First-principles data

## Ag2Ni3Co (#10)
EAM (force field) results
compression modulus: 129 GPa

## Mo3CrZrTi (#160)
HSE06 hybrid DFT results
compression modulus: 209 GPa

## NiRuCaO6 (#149)
MACE-MPA-0 (machine-learned potential) results
compression modulus: 38 GPa

## ordered Mn3Al0.5Ga0.5N (#225)
DFT (PBEsol) results
compression modulus: 261 GPa